Task: estimate the r2SCAN meta-GGA result for wurtzite ZnO with Co on 33.3% of the cation sites (stress-free, one quasi-random Zn32Co16O48 cell) (remark: not checked against measurements; an electronic state is unsure).
Answer: a lattice parameter 3.236 Å and unit-cell edge c 5.209 Å

Task: estimate the PBEsol (partly with r2SCAN force constants) + T-matrix and Boltzmann transport result for Li on Ga's site in wurtzite GaN [P63mc] (neutral, 2 unpaired electrons, 1e20 defects/cm³) (remark: the same calculation in r2SCAN missed its lab check; leaves out scattering by the defect's spin or reorientation; the change in the bonds probably reaches beyond the atoms calculated; from a small supercell, whose images affect the defect strongly; sensitive to a small gap between the defect's levels).
Answer: avg. phonon-defect scattering rate (ΔM only, f = 1 THz) 0.037 ns⁻¹, avg. phonon-defect scattering rate (ΔM only, f = 1.5 THz) 0.18 ns⁻¹, avg. phonon-defect scattering rate (ΔM only, f = 2 THz) 0.54 ns⁻¹, avg. phonon-defect scattering rate (ΔM only, f = 3 THz) 2.5 ns⁻¹, avg. phonon-defect scattering rate (ΔM only, f = 4 THz) 7.9 ns⁻¹ and avg. phonon-defect scattering rate (ΔM only, f = 6 THz) 47 ns⁻¹

Task: estimate the r2SCAN+rVV10 on rescaled rev-vdW-DF2 geometries result for atomic Cl adsorbed on ferromagnetic Ni(111) (2.1 Cl atoms/nm², most stable site) (remark: the same calculation in rev-vdW-DF2 missed its lab check on pure metals).
Answer: E_ads (Cl, ref. HCl − ½ H₂ gas), negative if exothermic -1.59 eV

Q: What does PBEsol on HSE06 geometries give for the Ca–Zn complex (CaGa–ZnGa) in β-Ga₂O₃ [C2/m] (charge -1, spin 1/2, on the Ga site with 4 O at a mean 1.84 Å and the Ga site with 6 O at a mean 2.00 Å, about C1 symmetry, nucleus: Zn with 4 O at 1.88 to 1.97 Å, part of the defect, 1.97 Å from the atom with the most spin)?
A: The ⁶⁷Zn quadrupolar coupling constant CQ is 24.4 MHz and the local spin population from Voronoi analysis is 0.025 electrons.

Q: What does HSE06 hybrid DFT give for a Mo-for-Zn substitution (MoZn) in ordered inverse spinel Zn₂SnO₄ [P4₁22] (on the 4a site with 6 O neighbours at a mean 2.13 Å) (remark: a lower state may be missing)?
A: The emission linewidth at room temperature for electron capture by the +3 charge state is 0.68 eV.

Q: What does PBEsol on r2SCAN+rVV10 geometries give for a free-standing (0001) film of 7 cation layers cut from wurtzite (P63mc) GaN (2×2 cell, with 3 × (OH⁻ added on the positive face and H⁺ added on the negative face), doped with 1 Sc for Ga per 35 Å² cell, dopants in the outermost cation layer at the polarization's positive face) (remark: not checked against measurements; sensitive to the arrangement of H)?
A: The change in the vacuum level difference across the slab relative to the undoped slab (positively polarised face minus negatively polarised face) is 0.17 eV.

Task: estimate the HSE06 hybrid DFT result for the Be–H complex (Be_{C}–Hᵢ) in diamond (C) (in its lowest form at each charge).
Answer: V_rel (q = 0) 6.2 Å^3, biaxial strain coefficient of the defect formation energy ((001) plane, tensile positive), lowest value over all orientations, charge state 0 -336 meV/%, largest (most positive or least negative) strain derivative of the formation energy among defect orientations, (001) biaxial tension, q = 0 -282 meV/%, rate of change of the formation energy with uniaxial-stress tensile strain along [110], q = 0, lowest value over orientations -205 meV/% and dE_f/dε for uniaxial stress ∥ [110] (ε > 0 in tension, q = 0, max. over orientations) -87 meV/%

Task: estimate the r2SCAN+rVV10 result for wurtzite GaN with Ca on 8.33% of the cation sites and Hf on 8.33% of the cation sites ((0001) film at 0% biaxial strain, one quasi-random Ga40Ca4Hf4N48 cell, lowest unconstrained path found for polarization reversal in 48 formula units).
Answer: V/N_cation at the transition state 24.42 Å^3, transition-state c/a ratio 1.624 and computed VBM–CBM gap (at the transition state) 2.03 eV